Calculated properties

compound & space group & theory & remark & ΔE_mix vs. P63/mmc K₂NaP and P63/mmc K₂LiP [meV per atom] \\
\hline
orthorhombic K₈Na₃LiP₄ & No. 44 & LDA & doubtful: it includes the strain energy of another functional's geometry & 5.041 \\